Calculations on KBaSb in F-43m with at 0 K, r2SCAN yield a largest component of the clamped Pockels tensor of 7.31 pm/V, a maximum clamped electro-optic figure of merit n³r of 95.0 pm/V and a maximum clamped EO figure of merit n³r/εr (εr in the field direction) of 10.54 pm/V.
Calculations on lithium tetrahydrogallate in I-4, #82 with at 0 K, r2SCAN yield a largest component of the clamped Pockels tensor of 2.13 pm/V, a maximum clamped electro-optic figure of merit n³r of 8.2 pm/V and a maximum clamped EO figure of merit n³r/εr (εr in the field direction) of 1.70 pm/V.
Calculations on PbZn2S3 in Pmn21, #31 with at 0 K, r2SCAN+rVV10 yield a largest component of the clamped Pockels tensor of 4.37 pm/V, a maximum clamped electro-optic figure of merit n³r of 74.4 pm/V and a maximum clamped EO figure of merit n³r/εr (εr in the field direction) of 5.80 pm/V.
Calculations on ZnAlAsTe in R3m, #160 with at 0 K, r2SCAN yield a largest component of the clamped Pockels tensor of 2.60 pm/V, a maximum n³r (clamped) of 65.2 pm/V and a clamped n³r/ε in the optimal direction (ε parallel to the applied field) of 5.92 pm/V.
With at 0 K, r2SCAN, we obtain for Zn4TiSnO8 in Pmc21, #26 a largest component of the clamped Pockels tensor of 20.51 pm/V, a maximum clamped electro-optic figure of merit n³r of 201.5 pm/V and a maximum clamped EO figure of merit n³r/εr (εr in the field direction) of 7.04 pm/V.
Calculations on Ba2ZrSi2O8 in Immm, #71 with at 0 K, the Pockels tensor yield a largest component of the clamped Pockels tensor of 0.00 pm/V, a maximum clamped EO figure of merit n³r/εr (εr in the field direction) of 0.00 pm/V and a maximum clamped electro-optic figure of merit n³r of 0.0 pm/V.
Calculations on BPH2 in P3m1 with at 0 K, r2SCAN+rVV10 yield a largest component of the clamped Pockels tensor of 1.23 pm/V, a maximum n³r (clamped) of 10.4 pm/V and a clamped n³r/ε in the optimal direction (ε parallel to the applied field) of 2.11 pm/V.
Calculations on InAlSe3 in R3m with at 0 K, r2SCAN yield a largest component of the clamped Pockels tensor of 6.46 pm/V, a maximum n³r (clamped) of 83.7 pm/V and a maximum clamped EO figure of merit n³r/εr (εr in the field direction) of 12.78 pm/V.
With at 0 K, the Pockels tensor, we obtain for K2TiSi3O9 in P63/m, #176 a largest component of the clamped Pockels tensor of 0.00 pm/V, a maximum clamped EO figure of merit n³r/εr (εr in the field direction) of 0.00 pm/V and a maximum clamped electro-optic figure of merit n³r of 0.0 pm/V.
With at 0 K, r2SCAN+rVV10, we obtain for silver mercuric iodide in P-42m, #111 a largest component of the clamped Pockels tensor of 13.05 pm/V, a maximum n³r (clamped) of 155.0 pm/V and a clamped n³r/ε in the optimal direction (ε parallel to the applied field) of 17.32 pm/V.
Calculations on sodium sulfocyanate in R3m, #160 with at 0 K, r2SCAN yield a largest component of the clamped Pockels tensor of 4.40 pm/V, a maximum n³r (clamped) of 22.5 pm/V and a clamped n³r/ε in the optimal direction (ε parallel to the applied field) of 4.73 pm/V.
With at 0 K, r2SCAN, we obtain for Cs2Ta3ReO12 in R3m a largest component of the clamped Pockels tensor of 39.93 pm/V, a maximum clamped electro-optic figure of merit n³r of 425.9 pm/V and a maximum clamped EO figure of merit n³r/εr (εr in the field direction) of 8.20 pm/V.
With at 0 K, r2SCAN, we obtain for NaLaNb4O12 in P2, #3 a largest component of the clamped Pockels tensor of 36.02 pm/V, a maximum clamped electro-optic figure of merit n³r of 411.8 pm/V and a maximum clamped EO figure of merit n³r/εr (εr in the field direction) of 8.12 pm/V.